First-principles data

## aqueous cleavage of the Si-C bond of SiF-CH2 at a corner of the cage Si4(CH2)6, whose other corners bear H (a cluster model of SiC) by HF2⁻, 3 additional explicit water molecules, 1 M etchant, associative mechanism
r²SCAN-D4/SMD//B3LYP-D4 results
remark: this method missed its lab check
Gibbs energy barrier at 25 °C (largest rise from the reactants or any minimum reached first): 149.6 kJ/mol
log10 of the Eyring rate per bond in s⁻¹ (25 °C, 1 mol/L of etchant): -13.4